DFT results

LiBr in P42/mnm, tetragonal
functional: DFT-HSE06
calculated Eg (direct): 6.212 eV
experimental value: LiBr (rock salt, Fm-3m): band gap 7.6 eV (mostly low-temperature values)

AgCs2Sb in Cmcm, orthorhombic
functional: DFT-HSE06
maximum zone-centre vibrational frequency of the computational cell: 181.5 cm^-1

SrBO3 in P1, triclinic
functional: MACE-MPA-0 (machine-learned potential)
lowest optical phonon frequency at Γ (imaginary shown as negative): 75.04 cm^-1

GaMg2Zr in I4/mmm, tetragonal, same cell size and shape as ZrIn2Ga
functional: DFT-r2SCAN
calculated band gap Eg: 0.0 eV

Sn3GeRuP4 in P1, triclinic
functional: LAK
remark: doubtful: it includes the strain energy of another functional's geometry
formation energy: -0.1 eV atom⁻¹

AlCu4Hf in F-43m, cubic
functional: DFT-r2SCAN
formation energy: -0.2 eV atom⁻¹

Ta2Ba3O8 in R-3m, rhombohedral
functional: DFT-HSE06
calculated band gap Eg: 6.1 eV

Hg2Te2Se3S in Cm, monoclinic
functional: HSE06+D3(BJ)
remark: without LO-TO splitting
highest-frequency Γ mode without LO–TO splitting: 317 cm^-1